- zinc blende GaAs (No. 216), vanadium-for-Ga substitution, charge -1, spin 3/2, about C3v symmetry, nucleus: As with 4 Ga at 2.44 to 2.45 Å, 6.08 Å from the atom with the most spin, mean of 3 alike: r2SCAN on HSE06 geometries (remark: the isotropic part lacks core polarization; in a test radical the isotropic part was over 25% off the all-electron value) isotropic ⁷⁵As hyperfine coupling a 14.1 MHz, axial ⁷⁵As hyperfine coupling b (A∥ = a + 2b) -0.26 MHz